Computed values

Compound	Space group	Theory	Result
Au4Mg4Ca3	Immm	r2SCAN	product of resistivity and electron mean free path along the least favourable axis 25.1 ×10⁻¹⁶ Ω m²
GaFe4Ti5	P4/mmm	r2SCAN	product of resistivity and electron mean free path along the least favourable axis 32.1 ×10⁻¹⁶ Ω m²; spin polarization of the current 73 %
Zn2Pd3Zr	P-3m1	r2SCAN	product of resistivity and electron mean free path along the least favourable axis 21.2 ×10⁻¹⁶ Ω m²
ordered Ba0.75Sr0.25	P-6m2	r2SCAN	product of resistivity and electron mean free path along the least favourable axis 116 ×10⁻¹⁶ Ω m²
ZrPt4Zn3	Pmma	r2SCAN	product of resistivity and electron mean free path along the least favourable axis 24.8 ×10⁻¹⁶ Ω m²
NiSc5	C2/m	r2SCAN	product of resistivity and electron mean free path along the least favourable axis 27.6 ×10⁻¹⁶ Ω m²; spin polarization of the current -4 %
YMn2Si2C	P4/mmm	r2SCAN	product of resistivity and electron mean free path along the least favourable axis 25.7 ×10⁻¹⁶ Ω m²
HfRh2Ba3O9	P-3m1	r2SCAN	product of resistivity and electron mean free path along the least favourable axis 37.4 ×10⁻¹⁶ Ω m²; spin polarization of the current -100 %
Zn2Rh4FeHf	P4/mmm	r2SCAN	product of resistivity and electron mean free path along the least favourable axis 36.5 ×10⁻¹⁶ Ω m²; spin polarization of the current 21 %
InPt5Si	P4/mmm	r2SCAN	product of resistivity and electron mean free path along the least favourable axis 15.9 ×10⁻¹⁶ Ω m²
La8SiBi5	I-4	r2SCAN+rVV10	product of resistivity and electron mean free path along the least favourable axis 61.3 ×10⁻¹⁶ Ω m²; spin polarization of the current 24 %
Rh5Sc2SiB2	P4/mbm	r2SCAN	product of resistivity and electron mean free path along the least favourable axis 120 ×10⁻¹⁶ Ω m²